First-principles data

With HSE06 hybrid DFT, we obtain for the C interstitial near the SiO<sub>2</sub>/4H-SiC(11-20) interface (6.4 Å into the 4H-SiC from interface 1, bonded to 1 C + 2 Si at charge +2, bonded to 1 C + 3 Si at charge -2) (remark: one site in one model; this method missed its lab check) an A<sub>iso</sub>(C-13) at the site of maximum spin density, q = 0 of 19.1 MHz.